Calculated properties

| Formula | System | Theory | Remark | E$_{seg}$ relative to the middle of the film (negative means favorable) [eV per Ta] |
|---|---|---|---|---|
| isolated slab with 6 metal-atom layers built from bulk P21/c Hf$_{0.5}$Zr$_{0.5}$O$_{2}$ in the (001) orientation | Hf and Zr in alternate planes, 2×1 cell, bare, doped with 1 Ta for Hf and 1 N for O per 53 Å² cell, dopants in the second cation layer at the face with the lower vacuum level before doping | one-shot HSE06 on r2SCAN+rVV10 orbitals and geometries | the same calculation in r2SCAN+rVV10 missed its lab check | -0.085 |